[r2SCAN] Rh3B (Imm2): imaginary part of the interband dielectric function at 0.5 eV = 160, imaginary part of the interband dielectric function at 0.75 eV = 95, imaginary part of the interband dielectric function at 1 eV = 63, imaginary part of the interband dielectric function at 1.25 eV = 42, imaginary part of the interband dielectric function at 1.5 eV = 30, imaginary part of the interband dielectric function at 2 eV = 26